Crystal & Case & Method & Remark & Ea,app (from the gas-phase reactant) [eV] \\
\hline
the reaction BH3* → BH2* + H* on Mo(321) precovered with 7.2 Cl per nm² & 1.11 nm² cell & rev-vdW-DF2 & this method missed its lab check on clean surfaces' barriers; the layer rearranges into a higher form than its reference, and a lower one may exist; any barrier to entering the layer is left out & -2.34 \\
the reaction RhCl(CO)2* → RhCl(CO)* + CO* on Rh(211) precovered with 3.7 Si per nm² & 1.07 nm² cell & optB88-vdW//rev-vdW-DF2 & the same calculation in rev-vdW-DF2 missed its lab check on clean surfaces' barriers & -4.33 \\
the reaction CH3CH(CH3)OH* → CH3CH(CH2)OH* + H* on Ru(0001) precovered with 9.8 CO per nm² & 1.02 nm² cell & rev-vdW-DF2 & this method missed its lab check on clean surfaces' barriers; any barrier to entering the layer is left out & -0.03 \\
N2H4* → 2 NH2* step on Ir(211) bearing an adlayer of 1.8 CH2CHCH2/nm² & 1.09 nm² surface supercell & optB88-vdW//rev-vdW-DF2 & the same calculation in rev-vdW-DF2 missed its lab check on clean surfaces' barriers; any barrier to entering the layer is left out & -1.34 \\